Simulation summary

1. monoclinic NbO2 (P2_1/c): r2SCAN meta-GGA rms displacement along one axis at 298 K (Nb) 0.054 Å, rms displacement along one axis at 298 K (O) 0.071 Å
2. tetragonal UOs2Si2 (I4/mmm): r2SCAN meta-GGA rms displacement along one axis at 298 K (U) 0.066 Å, rms displacement along one axis at 298 K (Os) 0.056 Å, rms displacement along one axis at 298 K (Si) 0.063 Å
3. CsCl-type ScCd: r2SCAN meta-GGA rms displacement along one axis at 298 K (Sc) 0.101 Å, rms displacement along one axis at 298 K (Cd) 0.114 Å
4. orthorhombic Sm2SnS5 (Pbam): r2SCAN meta-GGA rms displacement along one axis at 298 K (Sm) 0.083 Å, rms displacement along one axis at 298 K (Sn) 0.081 Å, rms displacement along one axis at 298 K (S) 0.085 Å
5. Cd4OS3 (Pmn21): r2SCAN meta-GGA rms displacement along one axis at 298 K (Cd) 0.131 Å, rms displacement along one axis at 298 K (O) 0.112 Å, rms displacement along one axis at 298 K (S) 0.120 Å
6. ScVO3 (R-3): r²SCAN+U rms displacement along one axis at 298 K (Sc) 0.064 Å, rms displacement along one axis at 298 K (V) 0.060 Å, rms displacement along one axis at 298 K (O) 0.073 Å
7. trigonal Mn2PdO6 (P-31m): r²SCAN+U+rVV10 rms displacement along one axis at 298 K (Mn) 0.068 Å, rms displacement along one axis at 298 K (Pd) 0.064 Å, rms displacement along one axis at 298 K (O) 0.077 Å
8. cubic TiMnCoSi (F-43m): r2SCAN meta-GGA rms displacement along one axis at 298 K (Ti) 0.053 Å, rms displacement along one axis at 298 K (Mn) 0.051 Å, rms displacement along one axis at 298 K (Co) 0.054 Å, rms displacement along one axis at 298 K (Si) 0.059 Å